Calculated properties

When Mo<sub>2</sub>LiO<sub>4</sub> (C2/c, No. 15) is calculated with r²SCAN+U, the calculated least direct gap is 1.53 eV.
We ran r2SCAN on RhNi<sub>14</sub>Mo (Amm2, No. 38) and found that its electrons per atom (filled shells, Mo 4d) is 5.4, its band centre from the Fermi level (filled shells, Mo 4d) is -3.58 eV, its electrons per atom (filled shells, Ni 3d) is 8.8, its band centre from the Fermi level (filled shells, Ni 3d) is -2.24 eV, its electrons per atom (filled shells, Rh 4d) is 8.3 and its band centre from the Fermi level (filled shells, Rh 4d) is -3.58 eV.